DFT results

When a free-standing (111) film of 4 cation layers cut from polar orthorhombic (Pca21) Hf0.5Zr0.5O2 (polar axis c, Hf and Zr in alternate planes, 1×2 cell, with 1 × (O²⁻ added on the positive face and O²⁻ taken off on the negative face) per 91 Å² cell) is calculated with r2SCAN on r2SCAN+rVV10 geometries (remark: not checked against measurements), the surface energy (mean of both faces) is 1.35 J/m2, the energy relative to the bulk monoclinic (P21/c) phase is 534.6 meV per cation, the energy of the crystal that it was cut from relative to the bulk monoclinic (P21/c) phase is 54.6 meV per cation, the energy change from the bare film (per pair of charges put on the faces, negative if favorable) is -0.326 eV and the vacuum level at the polarization's positive face minus that at its negative face is 0.18 eV. When a Ga atom (bonded to 4 O; 3.83 Å from the defect) at interstitial H (charge -1; as a hydroxyl; nearest metals Ga at 2.4 Å, In at 2.7 Å, In at 2.8 Å, Zn at 3.0 Å and In at 3.0 Å) in amorphous In-Ga-Zn-O (In:Ga:Zn = 1:1:2) is calculated with LAK on r2SCAN geometries (remark: such values missed their lab check; a learned potential made the glass; it may ionize in a larger cell; metals trap two of the electrons, and in HSE06 such forms are almost never as stable as charge +1; includes a lasting rearrangement of the glass), the quadrupole coupling C_Q of ⁷¹Ga is -10.7 MHz. We ran r2SCAN ΔSCF on an In atom (neighbours O at 2.09, 2.15, 2.17, 2.24 and 2.39 Å; H at 1.82 Å; nearest metal In at 3.20 Å; 1.82 Å from the defect) at interstitial H (charge -1; as H on metal; nearest metals In at 1.8 Å, In at 1.9 Å, Ga at 2.8 Å, Ga at 3.0 Å and Ga at 3.7 Å) in amorphous In-Ga-O with In:Ga = 3:1 (remark: not checked against measurements; a learned potential made the glass; usually not the lowest form at this charge; without the cell's charged background, about 0.2 eV higher per unit of positive charge) and found that its core-level In 3d binding-energy shift (relative to its element's mean in the defect-free film) is -0.45 eV. When an N dangling bond (backed by three Al) with S in place of the N near the interface of Al2O3 on Al0.25Ga0.75N(0001) (depth 1.3 Å in the Al$_{0.25}$Ga$_{0.75}$N, N-polar (000$\bar{1}$) face against Al$_{2}$O$_{3}$, interface 2) is calculated with HSE06 hybrid DFT (remark: one site in one model; shallow levels aren't counted), the stable charge across the gap of Al0.25Ga0.75N is 0.00 e. When an O atom (bonded to 2 In, 1 Ga and 1 Zn at 1.91 to 2.20 Å) in amorphous In-Ga-Zn-O (In:Ga:Zn = 2:1:1) (melt-quench model no. 1, without defects) is calculated with LAK on r2SCAN geometries (remark: such values missed their lab check; a learned potential made the glass; the sign means little, as η is near 1), the quadrupole coupling C_Q of ¹⁷O is 1.12 MHz. We ran PBEsol on HSE06 geometries on aluminum at the hafnium position in o-HfO$_{2}$ (Pca2$_{1}$) (spin-1 center in the +1 charge state, symmetry close to C1) (remark: a lower, rearranged state exists; the electron may be partly the host's own) and found that its net spin on all the Al atoms is -0.01 electrons, its net spin on all the Hf atoms is -0.05 electrons and its net spin on all the O atoms is 2.06 electrons. When the gas-phase dissociative ionization e⁻ + InMe2(AsH3) → InMe2⁺ + AsH3 + 2 e⁻ is calculated with ωB97M-V//ωB97X-D3(BJ) (remark: not checked against measurements), the thermochemical threshold energy at 0 K is 5.97 eV. When a recoiling Al atom in Al2O3 (corundum structure, bonded to 6 O, 190-atom cell at 0 K, kicked about 3° off [0001], 46° from pointing at a bonded neighbour, on a line that passes 0.1 Å from the Al atom 2.6 Å ahead, one trajectory after a recoil of 27.1 eV) is calculated with r2SCAN molecular dynamics, the number of atoms left out of place (interstitial, shifted or on another element's site) is 1, the number of atoms that took a like atom's site is 0.00 and the final distance of the struck atom from its site is 0.0 Å. When W_Mo in a-MoN (mean of the per-site values) is calculated with RPBE on r2SCAN geometries (remark: not checked against measurements; a learned potential made the glass), the substitution energy (against bulk W and bulk Mo) is 0.25 eV. We ran RPBE on r2SCAN geometries on substitutional O on the Si site at a stacking fault on the (110) plane in WSi$_{2}$ (I4/mmm) (R = 1/4[1$\bar{1}$1]) (remark: not checked against measurements; the reference site may not be converged; a lower structure may be missing) and found that its segregation energy (on the site nearest the fault plane, negative if bound) is -0.538 eV. When the gas-phase reaction Hf(CH3O)3Cp + Si(O)(OSiH3)2 → Hf(OSi(OSiH3)2(cyclo[CHCHCHCHCH]))(CH3O)3 (second reactant: a molecular model of a silanone, which is an Si=O; surface modeled: silica) is calculated with ωB97M-V//ωB97X-D3(BJ) (remark: not checked against measurements), the reaction enthalpy at 298 K is -248.5 kJ/mol, the Gibbs energy of reaction at 100 °C and 1 bar is -173.9 kJ/mol, the Gibbs energy of reaction at 200 °C and 1 bar is -153.3 kJ/mol, the Gibbs energy of reaction at 300 °C and 1 bar is -132.8 kJ/mol and the Gibbs energy of reaction at 400 °C and 1 bar is -112.4 kJ/mol. We ran PBEsol ΔSCF on r2SCAN+rVV10 geometries on an Al atom (bonded to 3 C, and to 3 Ru of the surface) of intact adsorbed AlEt3 on adsorbate-free Ru (0001) facet (areal coverage of 0.99 per square nanometer) (remark: its lab check passed, but had no case like this; partly dissociated, with a bond stretched by over 18%; its calibration, in a metal, may not carry over) and found that its core-level Al 2p3/2 binding energy (from the Fermi level, calibrated to one measured line) is 72.66 eV.